Computed values

An O atom (bonded to 3 Ga; 2.73 Å from the defect) at an O vacancy holding two H (charge +2; as one H on metal and a hydroxyl; the missing O was bonded to 1 In and 2 Ga; nearest metals Ga at 1.7 Å, In at 2.2 Å, Ga at 2.5 Å, Zn at 3.0 Å and Ga at 3.5 Å) in low-density amorphous structure of InGaZnO4 at 5.53 grams per cubic centimetre was studied in HSE06 on r²SCAN geometries (remark: such values missed their lab check; a learned potential made the glass), where its quadrupole coupling C_Q of ¹⁷O equals 5.08 MHz.